DFT results

When Sn2SiGe5C2 (space group Cm) (+1% biaxial strain in the (001) plane) is calculated with LDA, the density of states within about 0.2 eV of the Fermi level is 0.075 states/eV per atom.
We ran optB86b-vdW on monoclinic TaTi₂Se₆ (space group C2/m) (under biaxial strain of -2.4% in the (001) plane) and found that its density of states within about 0.2 eV of the Fermi level is 0.441 states/eV per atom.
When trigonal BaCdCu₂P₂ (space group P-3m1) is calculated with PBEsol, the density of states within about 0.2 eV of the Fermi level is 0.139 states/eV per atom.
When Ni2SiGe (space group Fm-3m) (at 4 GPa) is calculated with rev-vdW-DF2, the density of states within about 0.2 eV of the Fermi level is 0.424 states/eV per atom and the mean Fermi velocity is 6.276 10⁵ m/s.
When tetragonal LaCo₂B₂ (space group I4/mmm) (+1.5% uniaxial strain parallel to [001]) is calculated with r2SCAN, the density of states within about 0.2 eV of the Fermi level is 0.427 states/eV per atom, the energy relative to the unstrained cell is 1.501 meV/atom and the uniaxial stress, positive in tension is 2.396 GPa.
When full-Heusler MnCo₂Ge (under biaxial strain of -1.5% in the (001) plane) is calculated with r2SCAN, the density of states within about 0.2 eV of the Fermi level is 0.315 states/eV per atom, the mean Fermi velocity is 5.368 10⁵ m/s, the spin polarisation near the Fermi level is 81.72 %, the largest spin moment on one atom is 3.221 μB, the orbital moment of the most magnetic element is 0.012 μB and the energy relative to the unstrained cell is 4.659 meV/atom. In experiments on unstrained MnCo2Ge (Fm-3m), the ordered moment is 3.61 μB (for Mn, spin moment, neutron scattering).
When WTa2Si2C5 (space group R3m) is calculated with LDA, the density of states within about 0.2 eV of the Fermi level is 0.397 states/eV per atom.
When GdY2Ag3In3 (space group Amm2) (+1% biaxial strain in the (001) plane, other dimensions held) is calculated with r2SCAN, the density of states within about 0.2 eV of the Fermi level is 0.418 states/eV per atom, the spin polarisation near the Fermi level is -7.72 % and the largest spin moment on one atom is 6.872 μB.
When tetragonal U₂Ir₂In (space group P4/mbm) is calculated with LDA, the density of states within about 0.2 eV of the Fermi level is 2.106 states/eV per atom, the spin polarisation near the Fermi level is 28.80 % and the largest spin moment on one atom is 0.308 μB.
When hexagonal Sr₂PtCu (space group P6₃/mmc) (under biaxial strain of -1.5% in the (0001) plane) is calculated with PBEsol, the density of states within about 0.2 eV of the Fermi level is 0.679 states/eV per atom, the energy relative to the unstrained cell is 4.739 meV/atom and the mean in-plane stress, positive in tension is -1.655 GPa.
We ran PBEsol on trigonal YbCd₂P₂ (space group P-3m1) (remark: doubtful: the average over energy may be far from the value at the Fermi level itself, and can even change the other way) and found that its density of states within about 0.2 eV of the Fermi level is 0.596 states/eV per atom.
When tetragonal Ti₂MnIr₂PdAl₂ (space group P-4m2) (under biaxial strain of +1.6% in the (001) plane) is calculated with TM, the density of states within about 0.2 eV of the Fermi level is 0.348 states/eV per atom.
We ran r2SCAN+rVV10 on cubic V₃Ag (space group Pm-3m) (at 5 GPa) and found that its density of states within about 0.2 eV of the Fermi level is 1.583 states/eV per atom and its mean Fermi velocity is 2.497 10⁵ m/s.
We ran r2SCAN+D3(BJ) on In3Se4 (space group R-3m) (-2.4% uniaxial strain along [1-100]) and found that its density of states within about 0.2 eV of the Fermi level is 0.155 states/eV per atom, its energy relative to the unstrained cell is 3.883 meV/atom and its uniaxial stress, positive in tension is -2.001 GPa.
When monoclinic Pd₄CuIn (space group C2/m) is calculated with WC, the density of states within about 0.2 eV of the Fermi level is 0.455 states/eV per atom.
When tetragonal ruthenium monosilicide (space group P4/nmm) is calculated with HSE06, the density of states within about 0.2 eV of the Fermi level is 0.293 states/eV per atom and the mean Fermi velocity is 6.197 10⁵ m/s.